r²SCAN+rVV10 gives amorphous Zn76Ge24 oxide (remark: a learned potential made the glass) a ρ of 5.185 g/cc, an E of 84.8 GPa, an average number of nearest neighbors per cation of 4.20, a mean bond distance of 1.932 Å and a formation energy of -1.64 eV atom⁻¹.

r²SCAN+rVV10 gives amorphous Si0.56Y0.3Al0.14O0.712N0.712 (remark: a learned potential made the glass) a ρ of 3.741 g/cc, an E of 145 GPa, an average number of nearest neighbors per cation of 4.74, a mean bond distance of 1.988 Å and a formation energy of -2.30 eV atom⁻¹.

r2SCAN gives amorphous Mo50Co5Si5B40 (remark: a learned potential made the glass) a ρ of 8.242 g/cc, a CN_avg of 11.3, a mean bond distance of 2.528 Å and a formation energy of -0.131 eV atom⁻¹.

r²SCAN+rVV10 predicts that amorphous Si0.52La0.4Zr0.08O1.494N0.204 (remark: a learned potential made the glass) has a ρ of 4.601 g/cc, an E of 90.2 GPa, an average number of nearest neighbors per cation of 5.55, a mean bond distance of 2.171 Å and a formation energy of -3.14 eV atom⁻¹.

r²SCAN+rVV10 gives amorphous 50ZnO·30SiO2·20GeO2 (remark: a learned potential made the glass) a ρ of 4.052 g/cc, an E of 66.5 GPa, an average number of nearest neighbors per cation of 4.11, a mean bond distance of 1.833 Å and a formation energy of -2.10 eV atom⁻¹.

r2SCAN predicts that Fe50Ni22Cr6B22 glass (remark: a learned potential made the glass) has a ρ of 7.475 g/cc, a CN_avg of 12.0, a mean bond distance of 2.441 Å and a formation energy of 0.0212 eV atom⁻¹.

r²SCAN+rVV10 predicts that amorphous Ta69Nb16Zr15 oxide (remark: a learned potential made the glass) has a ρ of 6.753 g/cc, an E of 93.9 GPa, an average number of nearest neighbors per cation of 5.81, a mean bond distance of 1.989 Å and a formation energy of -3.08 eV atom⁻¹.

r²SCAN+rVV10 predicts that amorphous 87.6SiO2·6.7B2O3·5.6Al2O3 (remark: a learned potential made the glass) has a ρ of 2.226 g/cc, an E of 60.6 GPa, an average number of nearest neighbors per cation of 3.89, a mean bond distance of 1.607 Å and a formation energy of -2.93 eV atom⁻¹.

r²SCAN+rVV10 gives amorphous 71HfO2·29Al2O3 (remark: a learned potential made the glass) a ρ of 7.236 g/cc, an E of 163 GPa, an average number of nearest neighbors per cation of 5.65, a mean bond distance of 1.997 Å and a formation energy of -3.52 eV atom⁻¹.

r2SCAN predicts that Ni50Au40P10 glass (remark: a learned potential made the glass) has a ρ of 13.35 g/cc, a CN_avg of 11.5, a mean bond distance of 2.634 Å and a formation energy of -0.0453 eV atom⁻¹.

r²SCAN+rVV10 gives amorphous 61B2O3·39Al2O3 (remark: a learned potential made the glass) a ρ of 2.362 g/cc, an E of 60.8 GPa, an average number of nearest neighbors per cation of 3.67, a mean bond distance of 1.588 Å and a formation energy of -2.77 eV atom⁻¹.

r²SCAN+rVV10 gives amorphous Zr0.83La0.17O1.775N0.093 (remark: a learned potential made the glass) a ρ of 5.625 g/cc, an E of 126 GPa, an average number of nearest neighbors per cation of 6.56, a mean bond distance of 2.212 Å and a formation energy of -3.58 eV atom⁻¹.